Simulation summary

r²SCAN+rVV10 run on a single Pt adatom at an A step (with a square microfacet) of Os(0001) finished: step-foot site energy referenced to the terrace = -1.405 eV
r²SCAN+rVV10 run on isolated Au adatom at a close-packed step edge of Al(100) finished: step-foot site energy referenced to the terrace = -0.210 eV